We ran DFT (r2SCAN) on vacancy-trapped oxygen in cubic Pd (space group Fm-3m, #225) (remark: not checked against measurements; run without spin, though r2SCAN would give the crystal moments) and found that its log10 of the vacancies per host atom needed to trap half of the O (100 °C) is -11.3, its log10 of the vacancies per host atom needed to trap half of the O (400 °C) is -6.7 and its log10 of the vacancies per host atom needed to trap half of the O (800 °C) is -4.5.
We ran PBEsol on rescaled r2SCAN geometries on O trapped at a vacancy of N in TaN (space group P-6m2) (remark: not checked against measurements) and found that its log10 of the vacancies per host atom needed to trap half of the O (100 °C) is -81.0, its log10 of the vacancies per host atom needed to trap half of the O (400 °C) is -45.2 and its log10 of the vacancies per host atom needed to trap half of the O (800 °C) is -28.7.
When O trapped at a vacancy of Ti in TiAl3 (space group I4/mmm) is calculated with PBEsol on rescaled r2SCAN geometries (remark: not checked against measurements), the log10 of the vacancies per host atom needed to trap half of the O (100 °C) is -12.9, the log10 of the vacancies per host atom needed to trap half of the O (400 °C) is -7.4 and the log10 of the vacancies per host atom needed to trap half of the O (800 °C) is -4.8.
When O at a vacancy trap on the N sublattice of trigonal Ta2N (space group P-31m, #162) (lowest in energy of the symmetry-distinct N sites) is calculated with RPBE on rescaled r2SCAN geometries (remark: not checked against measurements), the log10 of the vacancies per host atom needed to trap half of the O (100 °C) is -24.4, the log10 of the vacancies per host atom needed to trap half of the O (400 °C) is -13.7 and the log10 of the vacancies per host atom needed to trap half of the O (800 °C) is -8.7.
We ran r2SCAN+rVV10 on rescaled r2SCAN geometries on O trapped at a vacancy of Pd in Pd2Si (space group P-62m) (the lowest of the inequivalent Pd sites) (remark: not checked against measurements; the whole cell distorts, so it may depend much on the cell's size) and found that its log10 of the vacancies per host atom needed to trap half of the O (100 °C) is -16.0, its log10 of the vacancies per host atom needed to trap half of the O (400 °C) is -8.8 and its log10 of the vacancies per host atom needed to trap half of the O (800 °C) is -5.4.
We ran RPBE on rescaled r2SCAN geometries on O at a vacancy trap on the Al sublattice of trigonal Ni2Al3 (space group P-3m1, #164) (lowest in energy of the symmetry-distinct Al sites) (remark: not checked against measurements; includes the vacancy's move to another kind of site) and found that its log10 of the vacancies per host atom needed to trap half of the O (100 °C) is -9.5, its log10 of the vacancies per host atom needed to trap half of the O (400 °C) is -5.4 and its log10 of the vacancies per host atom needed to trap half of the O (800 °C) is -3.5.
We ran RPBE on rescaled r2SCAN geometries on O at a vacancy trap on the Ti sublattice of hexagonal Ti2AlC (space group P6_3/mmc, #194) (remark: not checked against measurements; the lone vacancy reconstructs, with one Al atom moved from its own site to a site of Ti) and found that its log10 of the vacancies per host atom needed to trap half of the O (100 °C) is -10.0, its log10 of the vacancies per host atom needed to trap half of the O (400 °C) is -5.8 and its log10 of the vacancies per host atom needed to trap half of the O (800 °C) is -3.9.
When O at a vacancy trap on the N sublattice of tetragonal TiAlN2 (space group I4_1/amd, #141) is calculated with RPBE on rescaled r2SCAN geometries (remark: not checked against measurements), the log10 of the vacancies per host atom needed to trap half of the O (100 °C) is -76.8, the log10 of the vacancies per host atom needed to trap half of the O (400 °C) is -42.7 and the log10 of the vacancies per host atom needed to trap half of the O (800 °C) is -26.8.